Calculated properties

With r2SCAN meta-GGA, we obtain for an O atom (neighbours Ga at 1.88 Å (which has 4 O), Ga at 1.91 Å (4 O), Zn at 2.06 Å (4 O), Zn at 2.40 Å (4 O); 2.29 Å from the defect) at an O vacancy (charge 0; the missing O was bonded to 1 In, 1 Ga and 1 Zn; nearest metals Zn at 2.2 Å, In at 2.2 Å, Ga at 2.6 Å, Zn at 3.2 Å and Zn at 3.3 Å) in amorphous InGaZnO4 of low density (5.53 g/cm³) (remark: such values missed their lab check; a learned potential made the glass; it may ionize in a larger cell) a quadrupole coupling C_Q of ¹⁷O of 2.70 MHz and a field-gradient asymmetry η of 0.14.